Within HSE06-D3(BJ)//r²SCAN+rVV10, the reaction O-H* + MoO2Cl2 → O-MoO2Cl* + HCl at a full inhibitor layer of butyl(dimethylamino)dimethylsilane (bound by SiMe2(nBu)(NMe2) + H* → SiC6H15* + C2H7N; 2.1 per nm²) on amorphous SiO2 with 4.1 OH per nm² (1.45 nm² cell) (remark: not checked against measurements; one patch of a glass that a learned potential made; the slab has a lower form) is found to have a transition-state energy (relative to the separated reactants) of 0.37 eV, an activation barrier (from the adsorbed state) of 1.05 eV, a reaction energy (from the separated reactants to the adsorbed products) of 0.03 eV and a reaction energy (from the separated reactants to the separated products) of -0.08 eV.

The reaction Mo(cht)(CO)3 → C10H7MoO3* + H* (by C-H scission; Mo(cht)(CO)3 = tricarbonyl(cycloheptatriene)molybdenum) at a full inhibitor layer of aniline (bound by aniline → C6H6N* + ½ H2; 2.0 per nm²) on bare W(110) surface (1.48 nm² supercell) was studied in rev-vdW-DF2//r²SCAN+rVV10 (remark: not checked against measurements), where its transition-state energy (relative to the separated reactants) equals -0.71 eV, its activation barrier (from the adsorbed state) equals 0.17 eV, its shift of the transition-state energy by the inhibitor (inhibited less uninhibited surface, each at its best site) equals 4.54 eV and its reaction energy (from the separated reactants to the adsorbed products) equals -1.33 eV.

Within rev-vdW-DF2//r²SCAN+rVV10, the reaction Hf(NMe2)4 → Hf(NMe2)3* + NMe2* (Hf(NMe2)4 = tetrakis(dimethylamido)hafnium) at a full inhibitor layer of CF3COOH (bound by CF3COOH → C2O2F3* + ½ H2; 6.3 per nm²), less one molecule per cell, on bare Ru(0001) (1.57 nm² cell) (remark: not checked against measurements; the inhibitors move aside, over an unknown barrier) is found to have a transition-state energy (relative to the separated reactants) of 1.51 eV, a shift of the transition-state energy by the inhibitor (inhibited less uninhibited surface, each at its best site) of 4.07 eV and a reaction energy (from the separated reactants to the adsorbed products) of -0.29 eV.

The reaction [C6H5S]* + HfCp(NMe2)3 → NMe2* + [C6H5S]Hf(C5H5)(NMe2)2 (HfCp(NMe2)3 = (cyclopentadienyl)tris(dimethylamido)hafnium) at a full inhibitor layer of benzenethiol (bound by PhSH + NH2* → C6H5S* + NH3; 3.4 per nm²) on amorphous Si3N4, surface groups: 4.3 NH2/nm² + 4.3 NH/nm² (1.16 nm² supercell) was studied in r²SCAN+rVV10 (remark: not checked against measurements; from a constrained structure, not a true saddle; its edge-sharing tetrahedra may be unusually reactive; one patch of a glass that a learned potential made; the slab has a lower form), where its transition-state energy (relative to the separated reactants) equals 4.97 eV and its activation barrier (from the adsorbed state) equals 5.70 eV.

The reaction SiH3Me → SiH2Me* + H* (SiH3Me = methylsilane) on amorphous Al2O3 with 7.2 OH per nm² (1.11 nm² cell) was studied in HSE06-D3(BJ)//r²SCAN+rVV10 (remark: r2SCAN+rVV10 missed its lab check on barriers; one patch of a glass that a learned potential made; the slab has a lower form), where its transition-state energy (relative to the separated reactants) equals 0.40 eV.